* 4H-SiC (P63mc), Ag on C's site, 4H polytype, hexagonal (h) C site, charge +3: DFT (PBEsol) (remark: from a small supercell, whose images affect the defect strongly) silver–silicon distance for the 4 closest silicon neighbors 2.31 Å, radial force constant kr between Ag and each of its 4 nearest Si neighbours 10.2 eV/Å²